Computed values

| formula | symmetry | case | functional | result |
|---|---|---|---|---|
| diamond (C) | - | O–vacancy defect pair (O_C–Va_C), charge -2, spin 1, about Cs symmetry, nucleus: C with 4 C at 1.54 to 1.55 Å, 5.14 Å from the atom with the most spin, mean of 2 alike | DFT-HSE06 | isotropic ¹³C hyperfine coupling constant 13.8 MHz; anisotropic ¹³C HFC A_aniso (A∥ = A_iso + 2A_aniso) 1.75 MHz; spin density integrated over the atom's Voronoi cell 0.027 electrons; s contribution to the site's PAW-sphere spin magnetisation 0.004 electrons; p-projected spin magnetization within the atom's PAW sphere 0.017 electrons |
| 4H-SiC | P63mc | As on Si's site next to interstitial N, 4H polytype, charge +1, spin 1/2, on the quasi-cubic site of Si, about C1 symmetry, nucleus: C with 1 N at 1.35 Å, 1 Si at 1.80 Å and 1 As at 1.84 Å, with the most spin | DD-PBE0 on HSE06 geometries | isotropic ¹³C hyperfine coupling constant 67.0 MHz; anisotropic ¹³C HFC A_aniso (A∥ = A_iso + 2A_aniso) 64.8 MHz; spin density integrated over the atom's Voronoi cell 0.651 electrons |